formula; symmetry; theory; result
magnesium ferrite; Cmcm; r²SCAN+U; "Mg root mean square displacement (1D RMSD) at 298 K 0.104 Å; Fe root mean square displacement (1D RMSD) at 298 K 0.066 Å; O root mean square displacement (1D RMSD) at 298 K 0.073 Å"
CeMgNi4; F-43m; r2SCAN meta-GGA; "Ce root mean square displacement (1D RMSD) at 298 K 0.080 Å; Mg root mean square displacement (1D RMSD) at 298 K 0.097 Å; Ni root mean square displacement (1D RMSD) at 298 K 0.082 Å"
Ti3C2N; Immm; r2SCAN meta-GGA; "Ti root mean square displacement (1D RMSD) at 298 K 0.052 Å; C root mean square displacement (1D RMSD) at 298 K 0.056 Å; N root mean square displacement (1D RMSD) at 298 K 0.057 Å"
BaCaAg2P2; P-3m1; r2SCAN meta-GGA; "Ba root mean square displacement (1D RMSD) at 298 K 0.098 Å; Ca root mean square displacement (1D RMSD) at 298 K 0.106 Å; Ag root mean square displacement (1D RMSD) at 298 K 0.109 Å; P root mean square displacement (1D RMSD) at 298 K 0.102 Å"
Sr3CoInO6; R-3c; r²SCAN+U; "Sr root mean square displacement (1D RMSD) at 298 K 0.071 Å; Co root mean square displacement (1D RMSD) at 298 K 0.055 Å; In root mean square displacement (1D RMSD) at 298 K 0.063 Å; O root mean square displacement (1D RMSD) at 298 K 0.076 Å"
Sr2FeAsO6; Fm-3m; r²SCAN+U; "Sr root mean square displacement (1D RMSD) at 298 K 0.073 Å; Fe root mean square displacement (1D RMSD) at 298 K 0.060 Å; As root mean square displacement (1D RMSD) at 298 K 0.049 Å; O root mean square displacement (1D RMSD) at 298 K 0.085 Å"
Ca2YW2O8(AsO4); I41/a; r2SCAN meta-GGA; "Ca root mean square displacement (1D RMSD) at 298 K 0.086 Å; Y root mean square displacement (1D RMSD) at 298 K 0.069 Å; W root mean square displacement (1D RMSD) at 298 K 0.072 Å; As root mean square displacement (1D RMSD) at 298 K 0.068 Å; O root mean square displacement (1D RMSD) at 298 K 0.090 Å"
NaSr3SbO6; R-3c; r2SCAN meta-GGA; "Na root mean square displacement (1D RMSD) at 298 K 0.098 Å; Sr root mean square displacement (1D RMSD) at 298 K 0.077 Å; Sb root mean square displacement (1D RMSD) at 298 K 0.057 Å; O root mean square displacement (1D RMSD) at 298 K 0.086 Å"